Compound; Symmetry; Case; Functional; Remark; Result
LaCuO3 (lanthanum copper oxide); R-3c, #167; -; HSEsol; without LO-TO splitting; maximum zone-center phonon frequency (no LO-TO splitting) 624 cm^-1
YPdAs (yttrium palladium arsenide); P6_3mc, #186; -; MACE-MPA-0 (machine-learned potential); -; lowest optical-branch frequency at the BZ center (negative for an imaginary mode) 82.16 cm^-1
Nb-Pt-Zn compound NbPt2Zn3; P4/mmm, #123; with the lattice vectors of NbNi2Zn3; HSE06; -; calculated bandgap energy 0.00 eV
Ca-Cu-Ag compound Ca3CuAg2; P4/mmm, #123; -; BLYP; -; density of states N(E) averaged over approximately EF ± 0.2 eV 0.834 states/eV per atom
InGa5ScN7 (indium gallium scandium nitride); R3m, #160; -; GW (G₀W₀@r2SCAN); -; calculated bandgap energy 2.00 eV
CdZn5S4Se2; P3m1, #156; under +1.12% shear between [11-20] and [1-100]; DD-RSH-CAM+SOC; -; calculated minimum direct band gap 2.167 eV
TiWCAs; P-6m2, #187; -; HSE06; -; mean atomic volume 13.0 Å³/atom
Ba2NiZn; R3m; -; HSE06; -; formation enthalpy -0.11 eV/atom
Ra2YAsO6; Fm-3m; -; BEEF-vdW; without LO-TO splitting; maximum zone-center phonon frequency (no LO-TO splitting) 649 cm^-1
Ag2AsS3; Imm2, #44; biaxially strained by -4.5% in the (100) plane; r²SCAN; -; lowest optical-branch frequency at the BZ center (negative for an imaginary mode) 41.18 cm^-1
Li2HgSiSe2Te2; Fmm2, #42; under +3.6% shear between [010] and [100]; PBEsol+D3(BJ); -; lowest optical-branch frequency at the BZ center (negative for an imaginary mode) 17.36 cm^-1
YAgOS; R-3m, #166; -; PBEsol; -; lowest optical-branch frequency at the BZ center (negative for an imaginary mode) 77.40 cm^-1